## Mg₃CdS₃Se (#25)
r²SCAN results
electron effective mass m*: 0.25 m_e

## CdLi₂GeSe₂Te₂ (#42), ε_biax = +2% in the (010) plane
HSE06 results
remark: doubtful: two programs disagree under PBEsol
unit-cell edge length c: 12.35 angstrom

## AgCu₂Au₃ (#12)
GGA-PBEsol results
mass per unit volume: 15.09 g/cm3
⟨dNN⟩: 2.714 angstrom
unit cell dimension a: 8.721 angstrom
unit-cell edge length c: 5.577 angstrom
lattice angle β of the conventional cell: 106.6 deg
mean Cu–neighbor distance (12 nearest neighbors): 2.767 angstrom

## wurtzite AlN (P63mc), -2.25% biaxial strain in the (11-20) plane, other dimensions held
HSE06+BSE results
n_BSE(589 nm): 2.186
expt.: unstrained AlN (P63mc): refractive index = 2.15 (at 413.3 nm)

## Zn₂Pt₂Ba (#139), at 3 gigapascals
MACE-MPA-0 (machine-learned potential) results
volume: 20.8 A^3/atom

## Co₅FeGe₂ (#139)
MACE-MPA-0 (machine-learned potential) results
remark: doubtful: the cell and its end members may not have kept one structure
mixing energy relative to Fe₃Ge and Co₃Ge in the Pm-3m structure: -14.36 meV/atom

## ScAg₂NaCl₆ (#146)
GGA-PBEsol results
volume: 23.2 A^3/atom

## TlLuS₂ (#166)
optB88-vdW results
volume: 25.2 A^3/atom

## AlNaPH (#186), at 7.5 gigapascals
GGA-PBEsol results
remark: without LO-TO splitting
ω_max(Γ): 1715 cm-1

## Ag₂LiSO₄F (#111)
GGA-PBEsol results
volume: 12.6 A^3/atom

## MgCd₅S₄Se₂ (#25)
r²SCAN results
static k value: 8.8

## InGaAl2N4 (R-3m), at 10 GPa
HSE06 results
computed band gap Eg: 3.71 eV

## SnCu₄Au (#216)
GGA-PBEsol results
electronic density of states near the Fermi level (within about 0.2 eV): 0.356 states/eV per atom

## Mg₂Ca₄Sb₃As (#8)
GGA-PBEsol results
frequency of the lowest Γ-point optical mode (negative values denote imaginary frequencies): 62.83 cm-1

## AlGa₃P₂As₂ (#160), ε_biax = +2% in the (11-20) plane
HSE06 results
computed min. direct gap: 1.694 eV

## Ga₄Sc₃HfSb₄ (#107)
HSE06 results
formation energy from the elements: -0.55 eV atom⁻¹